{"formula": "Cu₂Te₃Zr", "sg": "P2₁/m", "xc": "HSE06+D3(BJ)", "remark": "doubtful: it includes the strain energy of another functional's geometry", "ΔEf [eV/atom]": -0.57}
{"formula": "Pd2GaS3", "sg": "Cm", "xc": "HSE", "remark": "doubtful: it includes the strain energy of another functional's geometry", "ΔEf [eV/atom]": -0.52}